r²SCAN + Kubo-Greenwood on PBEsol geometries gives structurally amorphous Ni₇₂Al₁₈N₁₀ (quenched melt, moments initialised ferromagnetically, phonons neglected) (remark: the same calculation in PBEsol missed its lab check on glasses; this functional tends to overestimate metals' moments; a learned potential made the glass) a channel-resolved ρ0, spin parallel to the initial moments of 260 μΩ cm and a residual resistivity of one spin channel alone, spin antiparallel to the starting moments of 260 μΩ cm.
LDA + Kubo-Greenwood on PBEsol geometries predicts that disorder due to antisite defects in TiSi (space group Pnma) (Bragg–Williams S = 0.50 (1 perfect order, 0 complete disorder), ferromagnetic initial moments, no thermal vibrations, orientationally averaged) (remark: not checked against measurements; the lattice partly rebuilt itself on relaxing; a cell changed shape, which a film might not allow; relaxed without spin) has a ρ0↑ (↑ = spin parallel to the starting moments) of 370 μΩ cm and a residual electrical resistivity of the down-spin subband alone (initial moments taken as spin up) of 370 μΩ cm.
PBEsol + Kubo-Greenwood predicts that randomly distributed substitutional Ru on Al sites in RuAl (space group Pm3̄m) (12% Al-site defects, equivalent to 6.1 in every 100 lattice sites, spins initialized ferromagnetically, lattice vibrations neglected, direction-averaged) has a ρ0↑ (↑ = spin parallel to the starting moments) of 98 μΩ cm and a residual electrical resistivity of the down-spin subband alone (initial moments taken as spin up) of 90 μΩ cm.
r²SCAN + Kubo-Greenwood on PBEsol geometries predicts that disorder due to antisite defects in OsSi (space group Pm3̄m) (Bragg–Williams S = 0.75 (1 perfect order, 0 complete disorder), ferromagnetic initial moments, no thermal vibrations, orientationally averaged) (remark: not checked against measurements; the true value may be far higher, owing to localization; run without spin, though such a defect may be magnetic; spin-orbit coupling, which is left out, would probably raise it; the lattice partly rebuilt itself on relaxing; this functional tends to overestimate metals' moments; relaxed without spin) has a ρ0↑ (↑ = spin parallel to the starting moments) of 670 μΩ cm and a residual electrical resistivity of the down-spin subband alone (initial moments taken as spin up) of 670 μΩ cm.
LDA + Kubo-Greenwood on PBEsol geometries predicts that randomly distributed substitutional Ta on Al sites in NiAl (space group Pm3̄m) (24% Al-site defects, equivalent to 11.8 in every 100 lattice sites, spins initialized ferromagnetically, lattice vibrations neglected, direction-averaged) has a ρ0↑ (↑ = spin parallel to the starting moments) of 220 μΩ cm and a residual electrical resistivity of the down-spin subband alone (initial moments taken as spin up) of 220 μΩ cm.
PBEsol + Kubo-Greenwood gives randomly placed Mn atoms on Ru sites in Ru (space group P63/mmc) (3.1 per 100 lattice sites, begun with parallel moments, atoms at rest, averaged over directions) (remark: the extrapolation to zero broadening is over 20% unsure; may be somewhat high, as the method gives the perfect crystal a resistivity too; functionals differ widely on it) a ρ0↑ (↑ = spin parallel to the starting moments) of 1.4 μΩ cm and a residual electrical resistivity of the down-spin subband alone (initial moments taken as spin up) of 2.4 μΩ cm.
PBEsol + Kubo-Greenwood gives randomly placed Si atoms on Co sites in Co2Si (space group Pnma) (12.0 per 100 lattice sites, or 18% of the Co sites, begun with parallel moments, atoms at rest, averaged over directions) (remark: may be somewhat high, as the method gives the perfect crystal a resistivity too; the host has few or slow carriers, so it may be off severalfold; any ferromagnetism of this host is weak, and may not be real; a cell changed shape, which a film might not allow) a ρ0↑ (↑ = spin parallel to the starting moments) of 390 μΩ cm and a residual electrical resistivity of the down-spin subband alone (initial moments taken as spin up) of 430 μΩ cm.